Simulation summary

compound, space group, system, method, nearest-neighbor distance averaged over all atoms [Å], film thickness t from the outermost nuclear positions [Å], shortest interatomic distance [Å]
C6 Li1 (10-10) surface, "P6/mmm, no. 191", 11.2 Å thick, PBEsol, 1.512, 9.835, 1.295
rock-salt cadmium sulphide (001) surface, "Fm-3m, no. 225", 10.8 Å thick, PBEsol, 2.643, 8.227, 2.610